r2SCAN predicts that ThScSi (space group P4/nmm) has a calculated energy gap of 0.00 eV.

GW (G0W0 from r2SCAN) gives MoH₂S₂ (space group P6̄m2) a calculated energy gap of 2.12 eV.

HSE06 gives Cs2Mg3S4 (space group C222) a calculated energy gap of 4.00 eV.

PBE gives PtMg₂Ca (space group Cmcm) a calculated energy gap of 0.00 eV.

HSE06 predicts that TiLaSbO₆ (space group P312) has a calculated energy gap of 4.68 eV.

HSE06 predicts that LiTaS2 (space group P-6m2) has a calculated energy gap of 0.83 eV.

GW (G0W0 from r2SCAN) predicts that cesium hexafluorobromate (space group R3̄) has a calculated energy gap of 7.42 eV.

r2SCAN predicts that NaTmF4 (space group Cmcm) (remark: 4f levels left out) has a calculated energy gap of 7.90 eV.

HSE06 gives HgSrO₂ (space group C2/c) a calculated energy gap of 4.04 eV.

r2SCAN gives ReTi₅Si₄ (space group P4/m) a calculated energy gap of 0.00 eV.

Experimentally, PbI2 (P-3m1) has a band gap of 2.55 eV. HSEsol gives 2H-lead(II) iodide (space group P3̄m1) a calculated energy gap of 2.90 eV.

HSE06 gives SiOBr₂ (space group P4̄) a calculated energy gap of 5.95 eV.